DFT results

Task: estimate the MACE-MPA-0 (machine-learned potential) result for Ba2ZrTiO6 (P4/mmm) (started as Pmm2).
Answer: atomic volume 14 Å3/atom

Q: What does PBEsol give for AuAsP<sub>2</sub>O<sub>7</sub> (C2, monoclinic)?
A: The atomic volume is 13 Å3/atom.